Calculated properties

HSE06 at r²SCAN's lattice predicts that carbon replacing silicon neighboring a lithium interstitial in α-quartz SiO$_{2}$ (#154) (charge -1, C1 symmetry, local vibrational mode: the highest of 3, mainly a stretch of O-C) (remark: its lab check passed, but had no case like this) has a harmonic wavenumber ν̃ of 1346 cm⁻¹. RPBE ΔSCF on r²SCAN+rVV10 geometries gives a Cl atom (bonded to Al, and to Al of the surface; one of 2 alike) of intact adsorbed AlCl3 on clean NiAl(110) slab (adsorbed at an areal density of 1.08/nm²) (remark: not checked against measurements) a Cl 2p3/2 CLS vs. Al-bonded Cl in gas-phase AlCl$_{3}$ (WF of the adsorbate-free surface added) of -2.80 eV. transition-state theory on r²SCAN+rVV10 (no better than guessing on published processes) gives the initial uptake of bis(ethylcyclopentadienyl)ruthenium after the inhibitor bis(dimethylamino)dimethylsilane (100 Pa; a full layer wherever it stays) on Cu$_{2}$O(100) at a bridging OH coverage of 5.6 nm⁻² (a proxy for the native oxide on Cu) versus methyl-modified amorphous SiO$_{2}$ at Si-CH$_{3}$ and OH coverages of 2.8 and 1.4 nm⁻², respectively (a proxy for SiOCH) (gas-phase precursor at a pressure of 10 Pa) (remark: this method missed its lab check on sticking probabilities; first steps on ideal surfaces, not a film's selectivity; one patch of a glass that a learned potential made; the slab may have a lower form; this approach missed its lab check on selectivity; uptake on SiOCH may be too high; uptake on oxidised Cu is rough) a decades of uptake selectivity, oxidised Cu over SiOCH, at 150 °C of 13.6, a decades of uptake selectivity, oxidised Cu over SiOCH, at 250 °C of 10.5 and a decades of uptake selectivity, oxidised Cu over SiOCH, at 350 °C of 8.2. HSE06-D3(BJ)//r²SCAN+rVV10 predicts that the etch step HBr(g) → Br (on 1 Zr) + H (on 1 O) (HBr splitting its H-Br bond, starting over Zr and O) on fluorinated monoclinic ZrO2(-111), with 18.0 F per nm² (A$_{cell}$ = 1.33 nm²) (remark: not checked against measurements; the surface is metastable, as it has a lower form) has an E$_{ads}$ of the reactant (negative if bound) of -0.40 eV. transition-state theory on r²SCAN+rVV10 gives MoO2Br2 adsorbed on clean Co(0001) surface (in-plane cell area 0.84 nm²) (remark: the adsorbed molecule has a nearly broken bond) an Arrhenius E$_{des}$ for intact molecular desorption at 250 °C of 3.02 eV, a log10(ν$_{des}$ / s⁻¹) for desorption of the intact molecule at 250 °C of 17.4, a log10 of the rate constant for non-dissociative desorption in s⁻¹ at 150 °C of -18.6, a log10 of the rate constant for non-dissociative desorption in s⁻¹ at 250 °C of -11.7, a log10 of the rate constant for non-dissociative desorption in s⁻¹ at 350 °C of -7.0 and a log10 of the rate constant for non-dissociative desorption in s⁻¹ at 450 °C of -3.7. r²SCAN+rVV10 gives the CoAl(110)/wz-AlN(0001)/CoAl(110) stack in short circuit (8 cation layers thick, CsCl-type CoAl strained to match the film, abrupt interfaces, single domain) (remark: this method missed its lab check; includes any change in the interface's bonding) an n-type Schottky barrier for P away from the electrode relative to P toward it of -0.55 eV, an electron barrier change ΔΦ$_{n}$ upon switching, scaled to the thick-film limit (polarization away from the electrode minus toward it) of -0.54 eV and an eff. screening length of -0.018 Å. r²SCAN+rVV10 gives an unsupported 4-cation-layer (011) slab cleaved from ferroelectric o-HfO$_{2}$ (Pca21) (polarization along c, 1 F⁻ adsorbed on the positive surface and 1 O replaced by F on the negative surface per 37 Å² cell) (remark: not checked against measurements) a tensile surface stress along the 5.22 Å in-plane lattice vector (compression negative) of -0.78 N/m, a tension-positive surface stress at right angles to the cell's 5.22 Å side of 3.71 N/m and a magnitude of the surface shear stress along the 5.22 Å cell edge of 0.05 N/m. a mean-field microkinetic model on RPBE//rev-vdW-DF2 (worse than guessing on published processes) predicts that the IrAl film grown by thermal ALD from successive IrH(PF$_{3}$)$_{4}$, Al(CH$_{3}$)$_{2}$Cl and H$_{2}$ exposures, in that order, on Al/Ir-terminated IrAl(110) (doses: 10 Pa for 2 s then 100 Pa for 10 s then 100 Pa for 10 s, with 5 s purges) (remark: this model missed its lab check; growth from the precursor alone may be false; no growth of IrAl, with solid C favoured; that may be false, as this functional puts deposition too far uphill) has a net growth per cycle of aluminum at a deposition temperature of 400 °C of 0.00 atoms/nm² and a net growth per cycle of iridium at a deposition temperature of 400 °C of 0.00 atoms/nm². RPBE//r²SCAN+rVV10 gives the reaction SiCl4(g) → SiCl3* + Cl* (dissociative adsorption) at two top atoms that surface each other across a trough (bare Si and bare Si) on otherwise H-covered Si(110) (1.25 nm² cell) (remark: not checked against measurements) a reactant adsorption energy (negative if bound) of 0.20 eV and an energy of the product relative to the separated reactants of -1.25 eV. HSE06 on r²SCAN geometries gives an In atom (neighbours O at 2.12, 2.16, 2.18, 2.19, 2.20 and 2.24 Å; nearest metal In at 3.14 Å; 5.31 Å from the defect) at an O vacancy (charge +1; the missing O was bonded to 1 In and 3 Zn; nearest metals In at 2.2 Å, Zn at 2.2 Å, Zn at 2.3 Å, Zn at 2.5 Å and Zn at 3.7 Å) in amorphous phase of In-Ga-Zn-O with 2:1:2 cation stoichiometry (remark: a learned potential made the glass; it may ionize in a larger cell; this form is never the stable one in HSE06) a s-orbital spin population in the atom's PAW sphere of 0.004 electrons, a spin-up minus spin-down p occupancy of the atom's PAW sphere of 0.000 electrons and a local d spin magnetization in the PAW sphere of 0.000 electrons. HSE06 gives tin replacing aluminum in wurtzite AlN (lowest-energy structure taken separately for each charge) (remark: not checked against measurements) a relaxation volume of the defect with charge +1, electron chemical potential at the VBM of 7.6 Å3, a relaxation volume of the defect with charge +1, electron chemical potential at the CBM of 14.6 Å3, a sensitivity of the defect formation energy to biaxial tensile strain in the (001) plane, charge state +1, electron chemical potential at the VBM of -40 meV/% and a formation energy change per unit tensile strain under [100] uniaxial stress, q = +1, E$_{F}$ at the valence band maximum of -14 meV/%. ωB97M-V/SMD//B3LYP-D4 gives the fifth transition state in the aqueous cleavage of the Si-N bond of Si(NHSiH3)2(NH2)-NH2 (a cluster model of silicon nitride) by water (helped by H2PO4⁻) (3 further explicit waters, etchant at 1 mol/L, associative path; at this point: Si-O breaks) a Wiberg bond order (WBO) of the silicon–nitrogen bond to the leaving group of 0.44, an IAO atomic charge at the Si centre of 1.74 e and an IAO partial charge of the leaving nitrogen atom of -0.77 e. ωB97M-V//r²SCAN+rVV10 with a CCSD(T) cluster correction gives the reaction O-H* + SiMe3(NMe2) → O-SiMe3* + HNMe2 (SiMe3(NMe2) = (dimethylamino)trimethylsilane) on OH/4H-SiC(0001) (one OH on every first-layer Si) (in-plane cell area 0.98 nm²) (remark: r2SCAN+rVV10 missed its lab check on barriers; a higher saddle may lie on the way; on the hexagonally stacked one of this polytype's two terraces) an apparent activation energy relative to the separated reactants of 0.90 eV. ωB97M-V//ωB97X-D3(BJ) gives the gas-phase dissociative ionization e⁻ + BOF2 → BOF⁺ + F + 2 e⁻ (remark: not checked against measurements) a thermochemical threshold at 0 K of 16.06 eV. HSE06 ΔSCF gives a Si atom (bonded to 1 H at 1.59 Å, 2 Si at 2.33 to 2.34 Å and 1 Ge at 2.37 Å; bonded to the added H; 8.8 Å into the Si0.75Ge0.25 from the interface) at interstitial H (charge +1; 7.8 Å into the Si0.75Ge0.25 from the interface) in a stack of SiO$_{2}$/Si$_{0.75}$Ge$_{0.25}$(110) stack with the Si$_{0.75}$Ge$_{0.25}$ coherently strained to silicon (remark: atoms' shifts narrowly missed their lab check; one small model of the interface; the frozen core made Si's shifts 12% too large in test molecules) a shift in the silicon 2p core-electron binding energy from its mean inside the pristine Si$_{0.75}$Ge$_{0.25}$ of 1.09 eV. r²SCAN with half a core hole predicts that an O atom (neighbours Ga at 1.97 Å (which has 5 O), Zn at 2.06 Å (5 O), In at 2.11 Å (5 O), In at 2.24 Å (6 O); 2.59 Å from the defect) at an O vacancy (charge 0; the missing O was bonded to 3 In and 1 Zn; nearest metals In at 1.5 Å, Zn at 1.8 Å, In at 2.3 Å, In at 2.9 Å and Zn at 3.3 Å) in amorphous phase of In-Ga-Zn-O with 5:1:6 cation stoichiometry (spectral broadening 1 eV, measured ZnO peak used as the energy calibration standard) (remark: not checked against measurements; a learned potential made the glass) has a cross section at the 1st of 2 maxima in the O K-edge NEXAFS spectrum of 1.07 Mb and an O K-edge XAS intensity at the top of peak 2 of 2 (as a cross section) of 0.53 Mb. optB88-vdW//r²SCAN+rVV10 gives the reaction Hf(NEtMe)4 → Hf(NEtMe)3* + NEtMe* (Hf(NEtMe)4 = tetrakis(ethylmethylamido)hafnium) at a full inhibitor layer of butylphosphonic acid (bound by BuPO3H2 → PC4H10O3* + ½ H2; 5.7 per nm²), less one molecule per cell, on clean Ru(0001) surface (in-plane cell area 1.57 nm²) (remark: not checked against measurements; a surface atom is drawn up, over an unknown barrier; from a constrained structure, not a true saddle; the reference layer relaxed to a lower form) an apparent activation energy relative to the separated reactants of 5.61 eV, a surface reaction barrier starting from the adsorbed state of 6.55 eV and an E$_{TS}$(inhibited) − E$_{TS}$(uninhibited), each at its best site of 7.92 eV. ωB97M-V//ωB97X-D3(BJ) predicts that gaseous MoI⁻ (septet, anion of: molybdenum monoiodide) (remark: the quintet is spin-contaminated, so the true gap may differ much) has a spin-state splitting E$_{el}$(quintet) − E$_{el}$(septet) of 0.25 eV. r²SCAN+rVV10//rev-vdW-DF2 predicts that the elementary step PFO* + * → PO* + F* on Mo(110) (remark: not checked against measurements) has an energy change of the surface reaction, each species adsorbed on its own of -0.76 eV. DD-r²SCAN predicts that Sb on Zn's site in wurtzite ZnO (P63mc) (in its lowest form at each charge) (remark: not checked against measurements) has an E(+3/+1) - E$_{VBM}$ of 1.99 eV, a rate of change with pressure of E$_{T}$ − E$_{V}$ for the (+3/+1) level of -25 meV/GPa and a d[E$_{C}$ − ε(+3/+1)]/dP of 40 meV/GPa. PBEsol on rescaled r²SCAN geometries gives a free-standing 1.8 nm thick (112) film of TaAs (I41md) (16 atomic layers, unlike faces with the top one Ta-terminated, 300 K, current along [1-10]) (remark: not checked against measurements; functionals differ widely on its moments) a ballistic conductance per unit width at E − E$_{F}$ = -0.2 eV of 2.88 G₀/nm, a ballistic conductance per unit width at E − E$_{F}$ = -0.1 eV of 4.35 G₀/nm, a ballistic conductance per unit width at E − E$_{F}$ = +0.1 eV of 2.82 G₀/nm and a ballistic conductance per unit width at E − E$_{F}$ = +0.2 eV of 3.23 G₀/nm. r²SCAN gives Co substituting for Al at the Σ3 (112)[1-10] symmetric tilt grain boundary in CsCl-type RuAl (1.15 solute atoms per nm²) (remark: the functionals differ on the solute's moment) a magnetic moment of the Co solute of 1.86 μ_B. r²SCAN gives interstitial P in zinc-blende InP (F-43m) (charge -1) (remark: such values missed their lab check, which had only other elements; one k-point can split like atoms by about 0.3 eV) a mean initial-state P 2p binding energy shift of 2 atoms at 1.1 Å from the defect centre, relative to the pristine crystal of -1.12 eV, a mean initial-state In 3d binding energy shift of 2 atoms at 2.6 Å from the defect centre, relative to the pristine crystal of -0.58 eV, a mean initial-state In 3d binding energy shift of 2 atoms at 3.0 Å from the defect centre, relative to the pristine crystal of -0.66 eV, a mean initial-state P 2p binding energy shift of 2 atoms at 3.9 Å from the defect centre, relative to the pristine crystal of -0.21 eV, a mean initial-state P 2p binding energy shift of 2 atoms at 4.2 Å from the defect centre, relative to the pristine crystal of -0.43 eV and a mean initial-state P 2p binding energy shift of 2 atoms at 4.3 Å from the defect centre, relative to the pristine crystal of -0.37 eV. ωB97X-D3(BJ) predicts that gaseous NBr3⁻ (doublet, anion of: nitrogen tribromide) has a ZPE of 0.107 eV. harmonic transition-state theory on r²SCAN+rVV10//rev-vdW-DF2 gives the reaction Si2H6* → 2 SiH3* on Si-terminated C54-TiSi2(111) precovered with 4.4 CH3CH(CH3)O per nm² (slab cell with a surface area of 1.36 nm²) (remark: the same calculation in rev-vdW-DF2 missed its lab check on clean surfaces' barriers; the layer has a lower arrangement that the search missed; the surface itself rearranges; counts from the reactant's rearranged layer; the top may be too high, as its layer is in a higher form than the reactant's; the search may have missed a lower arrangement of the layer; only an estimate, as no saddle converged) a log10 of the reactive uptake coefficient at 300 °C, excluding site blocking by the layer of -14.0. r²SCAN+rVV10 predicts that a surface O atom (bonded to 2 Ga, and to Hf of the adsorbate; 1.7 Å below the adsorbate-free surface's top heavy atom) beside the adsorbed product of the step O-H* + Hf(NMe2)4 → O-Hf(NMe2)3* + HNMe2 on hydroxylated β-Ga2O3(010), with 5.8 terminal OH and 5.8 bridging OH per nm² (coverage 0.73 per nm²) (remark: the product may have lower forms) has a minimum O–Ga bond length of 1.82 Å, a maximum O–Ga bond length of 1.97 Å and a d(O–Hf_ads) of 2.16 Å. ωB97M-V/SMD//B3LYP-D4 gives Al–O bond cleavage in Al(OH)F(H$_{2}$O)-OAl(OH)$_{2}$(H$_{2}$O) (a cluster model of Al$_{2}$O$_{3}$) by HCl in aqueous solution (with 3 extra waters treated explicitly, 1 mol L⁻¹ preassembled etchant, metal first coordinates the incoming group) (remark: this method missed its lab check; the metal has fewer neighbors than in many solids, so may react far more easily than its film; the metal may hold too few waters; ωB97M-V's barriers on metals are below measured ones; forms with a further bridge, which can be much lower, were left out) a ΔG‡ at 25 °C (maximum rise in G from the reactants or any prior minimum) of 74.1 kJ mol⁻¹ and a log10 of the reaction rate per bond in 1/s from the Eyring equation at 25 °C with the preassociated etchant complex at 1 M of -0.2. ωB97M-V/SMD//B3LYP-D4 gives the first transition state in the aqueous cleavage of the Si-Ge bond of Si(OSiH3)2(GeH3)-GeH3 (a cluster model of SiGe under its native oxide) by HF (3 further explicit waters, etchant at 1 mol/L, associative path; at this point: Si-F forms and 2 H transfers) a Wiberg bond order (WBO) of the silicon–germanium bond to the leaving group of 0.91, an IAO atomic charge at the Si centre of 1.15 e, an IAO partial charge of the leaving germanium atom of 0.17 e and a Wiberg bond order (WBO) of the forming silicon–fluorine bond of 0.32. r²SCAN predicts that an O atom (bonded to 1 In and 2 Ga at 1.82 to 2.18 Å) in amorphous InGaZnO$_{4}$ (a-InGaZnO$_{4}$) (pristine, quenched model 6) (remark: such values missed their lab check; a learned potential made the glass) has a ¹⁷O quadrupole coupling constant (C_Q) of 4.98 MHz and an EFG asymmetry parameter η of 0.73. ωB97M-V/SMD//B3LYP-D4 predicts that Si–O bond cleavage in Si(OSiH$_{3}$)F$_{2}$-OSiH$_{3}$ (SiO$_{2}$ cluster model) by HF with H$_{3}$PO$_{4}$ in aqueous solution (with 3 extra water molecules treated explicitly, 1 mol L⁻¹ preassembled etchant, via an associative pathway) (remark: this method missed its lab check) has a gas-phase ΔE$_{el}$ part of the activation Gibbs energy at 25 °C of -33.1 kJ mol⁻¹, a continuum solvation term of the activation Gibbs energy ΔG‡ at 25 °C of 9.8 kJ mol⁻¹, a contribution of the zero-point energy change to the free energy of activation at 25 °C of 13.6 kJ mol⁻¹, a thermal enthalpy part of the Gibbs energy barrier at 25 °C of -3.3 kJ mol⁻¹ and a contribution of the entropy of activation to ΔG‡ at 25 °C (−TΔS‡) of 66.3 kJ mol⁻¹. r²SCAN+rVV10 + harmonic transition-state theory on rescaled r²SCAN geometries and vibrations gives F migration by the interstitial mechanism in TaN (P-62m) (on the way F takes a site of N and pushes that atom out, in the slowest direction, within the (001) plane) (remark: not checked against measurements; a lower path may have been missed) a log10 of the diffusion coefficient in m²/s at 100 °C of -68.2, a log10 of the diffusion coefficient in m²/s at 400 °C of -40.6, a log10 of the diffusion coefficient in m²/s at 800 °C of -27.8, a diffusion activation energy Q (from the slope of the Arrhenius plot at 400 °C) of 4.59 eV and a log10 of the diffusion pre-exponential factor D$_{0}$ (m²/s) at 400 °C of -6.2. LAK on r²SCAN geometries predicts that an O atom (bonded to 1 In and 2 Ga; 3.98 Å from the defect) at an O vacancy holding two H (charge 0; as two H on metals; the missing O was bonded to 2 In and 1 Ga; nearest metals Ga at 1.9 Å, In at 2.1 Å, In at 2.2 Å, Ga at 3.6 Å and In at 3.7 Å) in a-InGaO (In:Ga = 1:1) (remark: such values missed their lab check; a learned potential made the glass) has a ¹⁷O quadrupole coupling constant (C_Q) of 4.74 MHz.